Computed values

formula, system, functional, remark, bare-substrate work function [eV]
bare (110)-oriented copper surface, "ordered monolayer of the phosphonic acid C6H7O3P (R-PO(OH)2 → RPO3H* + ½ H2, R = phenyl), packing density 4.46 molecules/nm², 2 per supercell", rev-vdW-DF2, not checked against measurements, 4.73
bare Ni(111), "ordered monolayer of the sulfonic acid C12H26O3S (R-SO3H → RSO3* + ½ H2, R = dodecyl), 3.21 molecules per nm², 1 per cell", optB88-vdW on rev-vdW-DF2 geometries, not checked against measurements; noisy by about 0.05 eV, 5.38
bare (111)-oriented rhodium surface, "ordered monolayer of the carboxylic acid C3H6O2 (R-COOH → RCOO* + ½ H2, R = ethyl), packing density 4.02 molecules/nm², 1 per supercell", optB88-vdW on rev-vdW-DF2 geometries, not checked against measurements; noisy by about 0.05 eV, 5.46
bare Pt(111), "ordered monolayer of the carboxylic acid C5H10O2 (R-COOH → RCOO* + ½ H2, R = butyl), 5 molecules per nm², 1 per cell", optB88-vdW on rev-vdW-DF2 geometries, not checked against measurements; noisy by about 0.05 eV, 5.99
bare Al(111), "ordered monolayer of the thiol C6H5F9S (R-SH → RS* + ½ H2, R = 1H,1H,2H,2H-perfluorohexyl), 2.42 molecules per nm², 1 per cell", optB88-vdW on rev-vdW-DF2 geometries, not checked against measurements; noisy by about 0.05 eV, 4.21
bare Nb(110), "ordered monolayer of the carboxylic acid C9H18O2 (R-COOH → RCOO* + ½ H2, R = octyl), 5.21 molecules per nm², 2 per cell", rev-vdW-DF2, not checked against measurements, 4.69
bare (111)-oriented iridium surface, "ordered monolayer of the amine C8H19N (R-NH2 → RNH2*, R = octyl), packing density 4.49 molecules/nm², 2 per supercell", BEEF-vdW on rev-vdW-DF2 geometries, not checked against measurements, 5.72
"bare θ-TaN(0001), Ta termination", "ordered monolayer of the amine C6H7N (R-NH2 → RNH2*, R = phenyl), packing density 3.84 molecules/nm², 2 per supercell", r2SCAN+rVV10 on rev-vdW-DF2 geometries, not checked against measurements, 5.24